crystal; system; method; remark; result
H-saturated Si(100)-2×1 (two H per dimer, one on each Si); "band of the C-C stretch of CH bonded to two C (mixed with the bend of CH bonded to two C; the 3rd highest in wavenumber of 3 such; one mode per cell) at the reacting site after the step Si-H* + CoCp2 → Si-C5H5* + CoH(C5H5), 1.2 nm² cell"; r2SCAN+rVV10; the product may have lower forms; harmonic frequency 1049 cm-1
Q³ α-cristobalite SiO₂(101) surface (4.9 SiOH nm⁻²); "band of the symmetric Si-C stretch of CH3 bonded to Si (mixed with the symmetric Si-O stretch of O bonded to two Si; one mode per cell) at the reacting site before the step O-SiMe3* + SiH(NMe2)3 → O-SiH(NMe2)2* + SiMe3(NMe2) (earlier: SiMe3(NMe2) binds at O-H and loses NMe2 as HNMe2), 1.6 nm² cell"; GGA-PBEsol; "such values missed their lab check in r2SCAN+rVV10; less sure, as it couples to atoms that were held"; harmonic frequency 586 cm-1
H-saturated Ge(100)-2×1 (two H per dimer, one on each Ge); "band of the N-C stretch of CH2 bonded to C and N (mixed with the rock of CH3 bonded to N; the higher in wavenumber of 2 such; one mode per cell) at the reacting site after the step Ge-H* + Hf(NEtMe)4 → Ge-Hf(NEtMe)3* + HNEtMe, 1.3 nm² cell"; GGA-PBEsol; the product may have lower forms; harmonic frequency 1241 cm-1
hydroxylated m-ZrO₂(001) with 7.5 bridging OH/nm²; band of the Mo-O stretch of O bonded to Mo (one mode per cell) at the reacting site after the step O-H* + MoO2Cl2 → O-MoO2Cl* + HCl, 1.1 nm² cell; GGA-PBEsol; "such values missed their lab check in r2SCAN+rVV10; the product may have lower forms"; harmonic frequency 977 cm-1
pristine Mo(110) slab; "band of the C-H stretch of CH3 bonded to Al and Mo (the higher in wavenumber of 2 such; one mode per cell) at the reacting site after the step AlHMe2 → AlMe2* + H*, 1.1 nm² cell"; GGA-PBEsol; "such values missed their lab check in r2SCAN+rVV10; the product may have lower forms"; harmonic frequency 2957 cm-1
hydroxylated α-Al2O3(0001), with 15.3 bridging OH per nm²; gain peak (mostly the symmetric C-H stretch of CH3 bonded to C) in the infrared difference spectrum (after less before, reacting groups only, field normal to the surface, 20 cm-1 line width) of the step Ru(dmbd)(CO)3 → Ru(dmbd)(CO)2* + CO (dmbd = 2,3-dimethylbutadiene), 1.4 nm² cell; r2SCAN+rVV10; "such values missed their lab check in r2SCAN+rVV10; the product may have lower forms"; harmonic frequency 3013 cm-1
aminated m-HfO₂(001) carrying 3.8 μ2-NH₂ and 3.8 μ2-OH per nm²; "band of the wag of NH2 bonded to two Hf (mixed with the Mo-O stretch of O bonded to Hf and Mo; one mode per cell) at the reacting site after the step N-H* + MoO2Cl2 → N-MoO2Cl* + HCl, 1.1 nm² cell"; GGA-PBEsol; "such values missed their lab check in r2SCAN+rVV10; the product may have lower forms"; harmonic frequency 754 cm-1
pristine Ru(0001) slab; "band of the antisymmetric N-C stretch of CH3 bonded to N (mixed with the rock of CH3 bonded to N; the higher in wavenumber of 2 such; 4 modes per cell) at the reacting site after the step Hf(NMe2)4 → Hf(NMe2)3* + NMe2*, 1.0 nm² cell"; GGA-PBEsol; "such values missed their lab check in r2SCAN+rVV10; the product may have lower forms"; intensity-weighted average harmonic wavenumber 1169 cm-1
GaN(10-10), with one NH2 on each top Ga and one H on each top N; band of the bend of NH bonded to three Ga (2 modes per cell) at the reacting site after the step N-H* + SiMe3(NMe2) → N-SiMe3* + HNMe2, 1.0 nm² cell; r2SCAN+rVV10; the product may have lower forms; "intensity-weighted average harmonic wavenumber 960 cm-1; harmonic frequency with H replaced by D 733 cm-1"
amorphous InGaZnO4 with 6.9 OH per nm²; "band of the bend of OH bonded to Al and In (the lower in wavenumber of 2 such; one mode per cell) at the reacting site after the step O-H* + O-AlCl2* → (O)2AlCl* + HCl (earlier: AlCl3 monomer binds at O-H and loses Cl as HCl), 1.2 nm² cell"; r2SCAN+rVV10; "such values missed their lab check in r2SCAN+rVV10; one small patch, and a learned potential made the glass; other bonds also changed, which the equation doesn't show; the product may have lower forms; less sure, as it couples to atoms that were held"; "harmonic frequency 414 cm-1; harmonic frequency with H replaced by D 347 cm-1"
beta-gallium oxide; Si-Mg pair (Si_Ga–Mg_Ga), charge 0, at a 6-fold site of Ga and a 4-fold site of Ga, C1 symmetry, local vibrational mode: the 2nd highest of 4, mainly a stretch of O-Si; PBEsol at r2SCAN's lattice; its lab check passed, but had no case like this; harmonic vibrational frequency 861 cm-1
pristine Ir(111) slab; "band of the antisymmetric C-H stretch of CH2 bonded to C and Zn (mixed with the antisymmetric C-H stretch of CH3 bonded to C; one mode per cell) at the reacting site after the step ZnEt2 → ZnEt* + Et*, 1.0 nm² cell"; GGA-PBEsol; "such values missed their lab check in r2SCAN+rVV10; the product may have lower forms"; harmonic frequency 3023 cm-1